First-principles data

Within r2SCAN, a Pb-for-Au substitution (PbAu) in TiAu2 (I4/mmm) (1 out of 18) is found to have an electronic DOS in a window of about ±0.4 eV centered on the Fermi energy of 0.590 states/eV per atom, a spin polarization near the Fermi level of 50.02 %, a total spin magnetic moment of the cell of 6.782 μB and a max. atomic spin moment m_s of 0.863 μB.

Within r2SCAN, neutral antisite Al on the As sublattice (AlAs) (next to 3 Al and 1 Ga) in ordered Ga0.6Al0.4P0.4As0.6 (Cm) (30 atoms per supercell) is found to have a total spin magnetic moment of the cell of 2 μB and a max. atomic spin moment m_s of 0.284 μB.

K2MnI5Cl (I4mm) was studied in LDA (remark: doubtful: it includes the strain energy of another functional's geometry), where its ΔE_f equals -1.13 eV per atom.

Within r2SCAN, neutral antisite Cu on the Ge sublattice (CuGe) (site 1 of 3) in La2Cu3GaGe4 (P-4m2) (supercell size: 30 atoms, reference: pure elements) is found to have a defect formation energy of 0.56 eV.

B substituting for C in Ti3ZnCN (P-3m1) (1 in 8) was studied in HSE06, where its substitution energy E_sub equals 1.46 eV.

A Sr-for-Ba substitution (SrBa) in Ba2Mg6In (C2/m) (1 out of 8) was studied in HSE06, where its electronic DOS in a window of about ±0.4 eV centered on the Fermi energy equals 0.497 states/eV per atom.

Within HISS, a (11-20)-oriented wurtsalt ZnZrN2 surface (6.5 Å thin film) is found to have a theoretical bandgap of 3.71 eV.

Within r2SCAN, a neutral Cr interstitial (Cr(i)) in TlCrC2O6 (R-3) (supercell size: 30 atoms, reference: pure elements) is found to have a defect formation energy of 2.59 eV.